DFT results

Within r2SCAN+rVV10//rev-vdW-DF2, SiH₂I₂(ads) → SiHI₂(ads) + H(ads) on C54 TiSi₂(111) (Si termination, N(CH₃)₂ precoverage 3.7 nm⁻²) (surface cell area 1.36 nm²) (remark: the same calculation in rev-vdW-DF2 missed its lab check on clean surfaces' barriers; it may split as it lands) is found to have a reaction barrier measured from the adsorbed reactant of 1.11 eV. Within HISS, a regular Ge-Ge bond near the interface of GeO2 on Ge(001) (model 2) (0.0 Å into the Ge from interface 1, total charge +1, reaction: Ge-H-Ge → Ge-Ge + H on a nearby anion) (remark: one path at one site in one model; the products have a lower arrangement; not checked against measurements) is found to have an energy of the transition state relative to the final state of 2.46 eV and an energy change of the reaction (products minus reactants) of -0.81 eV. Within GGA-PBEsol, Mg_4/β-Si₃N₄(0001) (bare surface) (no reaction with the surface) (remark: the same calculation in r2SCAN+rVV10 missed its lab check; an atom lies within the surface; the surface is metastable, as it has a lower form) is found to have an energy of the heaped or upright form relative to the flat-lying form of 1.65 eV. Within r²SCAN, Si substituting for Al at the coincidence interface of NiAl(110) with N-terminated wurtzite AlN(000-1) (one solute atom per 0.93 nm², matched at 8:11 surface cells, rotated by 12.4°, AlN strained by 3.7% and -2.7%) (remark: not checked against measurements; an idealized interface, with no sites tried inside the AlN) is found to have a solute binding energy at the most stable site relative to a substitutional site in bulk NiAl, negative if bound of -0.37 eV. the elementary step CH₃OH* → CH₃O* + H* on Ru(10-15) precovered with 1.8 cyclopentadienyl groups per nm² (surface cell area 1.69 nm²) was studied in harmonic transition-state theory on RPBE//rev-vdW-DF2, where its log10 kf(200 °C) in s⁻¹ equals 8.7, its log10 kf(300 °C) in s⁻¹ equals 9.5, its log10 kf(400 °C) in s⁻¹ equals 10.0 and its log10(k_rev/s⁻¹) at 300 °C, per site at unit coverages equals 1.5. Within PBE0-D3(BJ) on r2SCAN+rVV10 geometries, the reaction Zn-O + H2S → Zn-SH + H-O of one molecule with one Zn-O bond in a-InGaZnO₄ (at one 1.97 Å bond picked for a low transition state and for a low product, with the attacked Zn bonded to 4 O, and the leaving O to 2 Zn and 2 In at angles of 84°, 113° and 166° to the bond) (remark: the same calculation in r2SCAN+rVV10 missed its lab check on reaction energies; a learned potential made the glass; other bonds change too; the search is unsure in glasses with a metal; the attacked bond doesn't fully break) is found to have a reaction energy relative to the gas-phase molecule and the pristine glass (negative = exothermic) of -0.42 eV. Within ωB97M-V/SMD//B3LYP-D4, the reaction of HCl with Sn(OH)–OSnOH (model compound for SnO) that cleaves the Sn–O linkage in aqueous solution (3 additional explicit water molecules, 1 M preassociated etchant, incoming ligand binds to the metal first) (remark: this method missed its lab check; no saddle was found, so a constrained structure stands in for it; includes the metal's uptake of water; the metal may hold too few waters; forms with a further bridge, which can be much lower, were left out) is found to have an Eel(TS2, Sn–O cleavage) − Eel(separated reactants) of -154.1 kJ/mol. An ordered monolayer of the phosphonic acid C11H25O4P (R-PO(OH)2 → RPO3H* + ½ H2, R = 11-hydroxyundecyl) on clean Ag(111) (surface density 3.47 molecules per nm², 1 in each cell) was studied in optB88-vdW on rev-vdW-DF2 geometries (remark: this kind of calculation missed its lab check; such changes were mostly too negative; noisy by about 0.05 eV), where its change in work function after coating (Δφ) equals -0.06 eV.